Simulation summary

Task: estimate the rev-vdW-DF2 result for the reaction Ru(Me-amd)2(CO)2* → Ru(CH3NC(CH3)NCH2)(Me-amd)(CO)2* + H* on Ru(0001) precovered with 13.2 Al per nm² (1.59 nm² cell, Me-amd: N,N'-dimethylacetamidinate) (remark: the barrier may be too high, as the path starts above the reactants' lowest state; the surface itself rearranges; the layer rearranges into a higher form than its reference, and a lower one may exist; the search may have missed a lower arrangement of the layer).
Answer: breaking C-H bond distance at the TS 1.59 Å, imaginary frequency of the transition state (magnitude, rigid slab) 614 cm-1, net charge on the adsorbate at the saddle point (Bader partitioning) -2.99 e and ZPE correction to the forward barrier -0.21 eV

Q: What does r2SCAN+rVV10 give for one NH3 molecule in a-GeSe2 (at the saddle point of the hop through one cell's limiting aperture, centered 2 Å from the closest atom of the undeformed glass, nearest contact H–Se 2.40 Å) (remark: a learned potential made the glass; a lower path may be missing; the top is approximate, as no saddle converged)?
A: The highest harmonic normal-mode frequency of the gas species with the glass network fixed is 3510 cm-1, the 2nd highest harmonic frequency of the guest (host atoms fixed) is 3460 cm-1, the ω_harm of the guest (3rd highest mode, fixed host) is 3350 cm-1, the 4th highest harmonic frequency of the guest (host atoms fixed) is 1620 cm-1, the 5th highest harmonic frequency of the guest (host atoms fixed) is 1600 cm-1 and the 6th highest harmonic frequency of the guest (host atoms fixed) is 1180 cm-1.

Task: estimate the transition-state theory with Eckart tunneling on PW6B95-D3(BJ)//ωB97X-D3(BJ) result for the gas-phase protolysis TaH3Cp2 + PH3 → TaH2(PH2)Cp2 + H2 (remark: the same calculation in ωB97M-V missed its lab check on rates).
Answer: log₁₀ of the second-order rate constant (cm³ molecule⁻¹ s⁻¹) in the infinite-pressure limit at 100 °C -35.1, log₁₀ of the second-order rate constant (cm³ molecule⁻¹ s⁻¹) in the infinite-pressure limit at 200 °C -30.4, log₁₀ of the second-order rate constant (cm³ molecule⁻¹ s⁻¹) in the infinite-pressure limit at 300 °C -27.3 and log₁₀ of the second-order rate constant (cm³ molecule⁻¹ s⁻¹) in the infinite-pressure limit at 400 °C -25.1

Q: What does HSE06 give for the dangling orbital on indium coordinated by two P and one O in the vicinity of the interface that Al2O3 forms with the In-terminated (001) surface of InP (0.4 Å into the InP from interface 2, the lower cation-terminated (001) face of InP against Al2O3, total charge 0, reaction: In-H + H′2 → In-H′ + HH′) (remark: one path at one site in one model; not checked against measurements)?
A: The activation barrier in the forward direction is 0.69 eV.

Task: estimate the rev-vdW-DF2 result for the reaction Rh(acac)(cod)* + O* → Rh(cyclo[CH2CH2CHCHCH2CHCHCH])(acac)* + OH* on Rh(111) precovered with 7.6 O per nm² (1.57 nm² cell, acac: acetylacetonate, cod: 1,5-cyclooctadiene) (remark: this method missed its lab check on clean surfaces' barriers; the layer has a lower arrangement that the search missed; the layer rearranges into a higher form than its reference, and a lower one may exist; the search may have missed a lower arrangement of the layer; the clean surface's cell may differ in width; it binds differently on the clean surface).
Answer: transition-state destabilisation relative to the clean surface, both energies referenced to the gas (positive = less stable) 2.03 eV

Q: What does r²SCAN give for W diffusion by exchange with a vacancy in hexagonal palladium silicide (P-62m) (replacing palladium, with a palladium-site vacancy as its partner)?
A: The q_Bader(W) at the transition state is 0.47 e, the magnetic moment of W at the transition state is 0.21 Bohr magnetons, the relaxation volume at the saddle point is 1.0 Å^3, the closest W-Si contact in the saddle-point configuration is 2.43 Å and the closest W-Pd contact in the saddle-point configuration is 2.74 Å.

Q: What does r²SCAN give for an O atom (of a hydroxyl; neighbours Ga at 2.04 Å (which has 5 O), Zn at 2.08 Å (4 O); H at 0.979 Å; 0.98 Å from the defect) at interstitial H (charge +1; as a hydroxyl; nearest metals Ga at 2.4 Å, Zn at 2.5 Å, Zn at 2.6 Å, Zn at 2.8 Å and Ga at 2.9 Å) in a-Ga-Zn-O (cation ratio Ga:Zn = 1:2) (remark: such values missed their lab check; a learned potential made the glass; includes a lasting rearrangement of the glass)?
A: The ¹⁷O quadrupole coupling constant (C_Q) is -6.08 MHz and the asymmetry parameter η of the electric field gradient tensor is 0.81.

Task: estimate the r2SCAN+rVV10 result for a top Ni atom (originally bonded to 5 F) carrying 2 C2H5 (the surface has 2 F fewer) on (110) facet of NiF2 (cell area 1.20 nm²) (remark: electrons also move or pair).
Answer: Bader charge of the Ni atom 0.93 e, Σq_Bader over the ligands -0.20 e, outward shift of the Ni atom 0.31 Å, bond length from the Ni atom to its nearest bonded surface atom 1.96 Å and number of surface atoms still bonded to the Ni atom 3